[PET-MAD-S 1.6+D3(BJ) (machine-learned potential)] ordered In0.5Al0.5Cl3 in C2: enthalpy of formation = -1.65 eV/atom
[TM] NbCo2Zn in Fm-3m: enthalpy of formation = -0.21 eV/atom